compound	symmetry	theory	computed band gap [eV]
tetragonal La2ScAg	P4mm, no. 99	DFT-r2SCAN	0.00
trigonal Cs3Tl(SO4)2	P-3m1, no. 164	DFT-HSE06	5.76
cubic ZrNiPdSn	F-43m, no. 216	DFT-r2SCAN	0.00
orthorhombic NaLa2InS5	Cmc21, no. 36	DFT-r2SCAN	1.95
orthorhombic CoNi	Pmma, no. 51	DFT-r2SCAN	0.00
monoclinic Rb3Cu5O4	P21/c, no. 14	DFT-HSE06	3.00
orthorhombic NiSnTe	Pca21, no. 29	DFT-r2SCAN	0.00
orthorhombic Cs2TiO2S	Cmcm, no. 63	DFT-HSE06	3.77